CH₃CH(CH₃)O/Ti₅Si₃(0001), Si/Ti-terminated surface, cell cross-section 1.44 nm^2 by r2SCAN+rVV10//rev-vdW-DF2 (remark: not checked against measurements; run without spin, with rev-vdW-DF2's change with spin added; the program warned about an electronic state) -> mean formation energy per adsorbate (5.6 per nm², against CH4(g), H2O(g) and H2(g)) 0.66 eV
layer of atomically adsorbed C on the (010) facet of ScSi terminated by scandium and silicon (indexed with c < a < b), cell cross-section 1.16 nm^2 by RPBE//rev-vdW-DF2 (remark: not checked against measurements) -> mean formation energy per adsorbate (0.9 per nm², against CH4(g) and H2(g)) 2.67 eV
an adlayer of CH3O on Al-terminated Al3Ti(110), 1.4 nm² cell by optB88-vdW//rev-vdW-DF2 (remark: not checked against measurements; the surface itself rearranges) -> mean formation energy per adsorbate (8.6 per nm², against CH4(g), H2O(g) and H2(g)) -0.37 eV, mean formation energy per adsorbate (10.0 per nm², against CH4(g), H2O(g) and H2(g)) -0.35 eV
CHC/HfN(100), Hf/N-terminated surface, cell cross-section 1.03 nm^2 by r2SCAN+rVV10//rev-vdW-DF2 (remark: not checked against measurements; the surface itself rearranges; the program warned about an electronic state) -> mean formation energy per adsorbate (8.8 per nm², against CH4(g) and H2(g)) 3.64 eV, mean formation energy per adsorbate (9.7 per nm², against CH4(g) and H2(g)) 3.81 eV, mean formation energy per adsorbate (10.7 per nm², against CH4(g) and H2(g)) 3.97 eV
adlayer of NiCp on Ni/Si-terminated NiSi(010) (axes b < a < c), cell cross-section 1.16 nm^2 by r2SCAN+rVV10//rev-vdW-DF2 (remark: not checked against measurements) -> mean formation energy per adsorbate (0.9 per nm², against Ni(s), CH4(g) and H2(g)) 4.46 eV, mean formation energy per adsorbate (1.7 per nm², against Ni(s), CH4(g) and H2(g)) 4.74 eV, mean formation energy per adsorbate (2.6 per nm², against Ni(s), CH4(g) and H2(g)) 4.88 eV
an adlayer of atomic Cl on Si-terminated Mo5Si3(110), 1.01 nm² cell by rev-vdW-DF2 (remark: not checked against measurements) -> mean formation energy per adsorbate (1.0 per nm², against Cl2(g)) -2.47 eV, mean formation energy per adsorbate (2.0 per nm², against Cl2(g)) -2.45 eV, mean formation energy per adsorbate (3.0 per nm², against Cl2(g)) -2.42 eV, mean formation energy per adsorbate (5.0 per nm², against Cl2(g)) -2.23 eV, mean formation energy per adsorbate (6.0 per nm², against Cl2(g)) -2.17 eV, mean formation energy per adsorbate (7.0 per nm², against Cl2(g)) -2.08 eV
an adlayer of atomic P on Si-terminated Mo3Si(110), 1.35 nm² cell by optB88-vdW//rev-vdW-DF2 (remark: not checked against measurements; at best metastable in rev-vdW-DF2) -> mean formation energy per adsorbate (17.7 per nm², against PH3(g) and H2(g)) -0.24 eV, mean formation energy per adsorbate (18.5 per nm², against PH3(g) and H2(g)) -0.19 eV
adlayer of acac on Si-terminated CoSi2(111), 1.12 nm² cell, acac: acetylacetonate by RPBE//rev-vdW-DF2 (remark: not checked against measurements; the surface itself rearranges) -> mean formation energy per adsorbate (3.6 per nm², against CH4(g), H2O(g) and H2(g)) 6.93 eV
an adlayer of CH3O on Co/Si-terminated CoSi(100), 1.17 nm² cell by r2SCAN+rVV10//rev-vdW-DF2 (remark: not checked against measurements; the slab's lower magnetic state isn't used) -> mean formation energy per adsorbate (2.6 per nm², against CH4(g), H2O(g) and H2(g)) 0.12 eV, mean formation energy per adsorbate (5.1 per nm², against CH4(g), H2O(g) and H2(g)) 0.19 eV
NH-covered W(110), cell cross-section 1.14 nm^2 by optB88-vdW//rev-vdW-DF2 -> mean formation energy per adsorbate (0.9 per nm², against NH3(g) and H2(g)) -1.60 eV, mean formation energy per adsorbate (3.5 per nm², against NH3(g) and H2(g)) -1.62 eV, mean formation energy per adsorbate (5.3 per nm², against NH3(g) and H2(g)) -1.61 eV, mean formation energy per adsorbate (7.0 per nm², against NH3(g) and H2(g)) -1.54 eV, mean formation energy per adsorbate (8.8 per nm², against NH3(g) and H2(g)) -1.50 eV, mean formation energy per adsorbate (10.5 per nm², against NH3(g) and H2(g)) -1.44 eV
an adlayer of CN on Ru(10-15), 1.35 nm² cell by optB88-vdW//rev-vdW-DF2 (remark: the surface itself rearranges) -> mean formation energy per adsorbate (11.8 per nm², against CH4(g), NH3(g) and H2(g)) 2.17 eV, mean formation energy per adsorbate (14.8 per nm², against CH4(g), NH3(g) and H2(g)) 2.50 eV, mean formation energy per adsorbate (15.5 per nm², against CH4(g), NH3(g) and H2(g)) 2.55 eV
NH₂ on Si-terminated t-MoSi₂(112), cell cross-section 1.24 nm^2 by optB88-vdW//rev-vdW-DF2 (remark: not checked against measurements; the surface itself rearranges) -> mean formation energy per adsorbate (4.8 per nm², against NH3(g) and H2(g)) -0.92 eV, mean formation energy per adsorbate (6.5 per nm², against NH3(g) and H2(g)) -0.87 eV, mean formation energy per adsorbate (8.1 per nm², against NH3(g) and H2(g)) -0.81 eV, mean formation energy per adsorbate (9.7 per nm², against NH3(g) and H2(g)) -0.72 eV, mean formation energy per adsorbate (12.9 per nm², against NH3(g) and H2(g)) -0.55 eV, mean formation energy per adsorbate (13.7 per nm², against NH3(g) and H2(g)) -0.48 eV